compound  space group  system  theory  remark  result
BaPtAuSn2  P4/nmm  (100) surface, ending in BaPtAuSn2 over BaPtAuSn2  r²SCAN  -  vertical relaxation of surface barium (negative towards the centre of the slab) 0.01 angstrom; vertical relaxation of surface platinum (negative towards the centre of the slab) -0.24 angstrom; vertical relaxation of surface gold (negative towards the centre of the slab) -0.17 angstrom
KNaTe  Pnma, no. 62  Nd$_{\mathrm{Na}}$, in the growth limit that most favours this defect  r2SCAN+rVV10 with HSE06 band edges  further charges may be stable  formation energy ΔE$_f$ with the Fermi level at the center of the bandgap 0.14 eV